Calculated properties

| Formula | Space group | System | Method | Remark | Result |
|---|---|---|---|---|---|
| orthorhombic MgB<sub>7</sub> | Imma | interstitial manganese (Mn<sub>i</sub>) | r2SCAN, against HSE06's band edges | - | donor depth below E<sub>c</sub> 0.42 eV; depth of the defect's deepest level from the nearer band edge 0.98 eV |
| orthorhombic Y<sub>3</sub>AlO<sub>6</sub> | Cmc2<sub>1</sub> | interstitial copper (Cu<sub>i</sub>) | r2SCAN, against HSE06's band edges | - | donor depth below E<sub>c</sub> 1.36 eV; depth of the defect's deepest level from the nearer band edge 1.80 eV; acceptor energy level E<sub>A</sub> measured from the top of the valence band 4.91 eV |
| monoclinic Be<sub>2</sub>Sn<sub>2</sub>AsP<sub>3</sub> | C2 | bismuth replacing tin (BiSn) | r2SCAN, against HSE06's band edges | - | donor depth below E<sub>c</sub> 0.87 eV; acceptor energy level E<sub>A</sub> measured from the top of the valence band 1.14 eV; depth of the defect's deepest level from the nearer band edge 0.61 eV; photon energy ħω_max at the maximum of the defect emission band 0.71 eV; classical carrier capture barrier ΔE<sub>b</sub> 0.82 eV |
| monoclinic BiS<sub>2</sub> | C2/m | lead replacing sulfur (PbS) | r2SCAN+rVV10, against HSE06's band edges | - | donor depth below E<sub>c</sub> 0.83 eV; acceptor energy level E<sub>A</sub> measured from the top of the valence band 1.29 eV; depth of the defect's deepest level from the nearer band edge 0.83 eV |
| Ga7Te10 | R32 | interstitial Cd | r2SCAN+rVV10, against HSE06's band edges | - | donor depth below E<sub>c</sub> 0.47 eV; depth of the defect's deepest level from the nearer band edge 0.47 eV |
| triclinic FeGeSi<sub>30</sub> | P1 | interstitial bromine (Br<sub>i</sub>) | r2SCAN, against HSE06's band edges | - | donor depth below E<sub>c</sub> 0.35 eV; depth of the defect's deepest level from the nearer band edge 0.35 eV |
| monoclinic La<sub>2</sub>O<sub>2</sub>(O<sub>2</sub>) | C2/m | arsenic replacing lanthanum (AsLa) | r2SCAN, against HSE06's band edges | - | donor depth below E<sub>c</sub> 3.32 eV; depth of the defect's deepest level from the nearer band edge 1.96 eV |
| Sn3GeO8 | Immm | interstitial Mg | a hydrogen-like model (on r2SCAN's band mass) | a hydrogen-like estimate | donor depth below E<sub>c</sub> 0.02 eV; depth of the defect's deepest level from the nearer band edge 0.08 eV |